DFT (PBE) predicts that a (110)-oriented surface of chalcopyrite copper gallium telluride (4.3 Å film) has a mean distance to the nearest neighbour of 2.559 Å, a distance between the film's outermost nuclei of 2.882 Å and a shortest distance between two atoms of 2.530 Å.
DFT (PBE) predicts that a (100)-oriented surface of ScSnSe<sub>2</sub>I [I-4m2, No. 119] (6.8 Å film) has a mean distance to the nearest neighbour of 2.703 Å, a distance between the film's outermost nuclei of 6.403 Å and a shortest distance between two atoms of 2.476 Å.
DFT (PBE) gives the (10-10) surface of Zn2SSe [P63mc] (3.4 Å film) a mean distance to the nearest neighbour of 2.295 Å, a distance between the film's outermost nuclei of 2.942 Å and a shortest distance between two atoms of 2.258 Å.
DFT (PBEsol) predicts that a 2D sheet of ordered GeI<sub>0.5</sub>Br<sub>1.5</sub> has a mean distance to the nearest neighbour of 2.825 Å, a height between the outermost atoms of 3.713 Å, a lattice constant a of 8.045 Å, a mean distance from I to its 3 nearest neighbours of 2.973 Å and a mean distance from Br to its 3 nearest neighbours of 2.799 Å.
DFT (PBE) predicts that the (001) surface of rock-salt YN [Fm-3m] (14.7 Å film) has a mean distance to the nearest neighbour of 2.380 Å, a distance between the film's outermost nuclei of 12.12 Å and a shortest distance between two atoms of 2.341 Å.
DFT (PBEsol) predicts that the (11-20) surface of Hg2SeTe [P3m1] (11.2 Å film) has a mean distance to the nearest neighbour of 2.659 Å, a distance between the film's outermost nuclei of 9.580 Å and a shortest distance between two atoms of 2.576 Å.
r2SCAN meta-GGA predicts that a 2D sheet of Bi<sub>3</sub>SbAs<sub>2</sub>Se<sub>3</sub>Te<sub>6</sub> has a mean distance to the nearest neighbour of 2.871 Å, a height between the outermost atoms of 7.447 Å, a lattice constant a of 4.186 Å, a lattice constant b of 21.90 Å, a mean distance from Sb to its 3 nearest neighbours of 3.003 Å and a mean distance from As to its 3 nearest neighbours of 2.709 Å.
DFT (PBE) gives a (100)-oriented surface of γ-TiCu (7.8 Å film) a mean distance to the nearest neighbour of 2.578 Å, a distance between the film's outermost nuclei of 6.135 Å and a shortest distance between two atoms of 2.525 Å.